Computed values

* SiO₂(101) (α-cristobalite, 4.9 single silanols/nm²), band of the symmetric Mo-Cl stretch of Cl bonded to Mo (one mode per cell) at the reacting site after the step O-H* + MoCl5 → O-MoCl4* + HCl, 1.6 nm² surface cell: r²SCAN+rVV10 (remark: such values missed their lab check in r2SCAN+rVV10; the product may have lower forms; less sure, as it couples to atoms that were held) ω_harm 402 cm^-1, harmonic vibrational frequency upon H-to-D isotopic substitution 403 cm^-1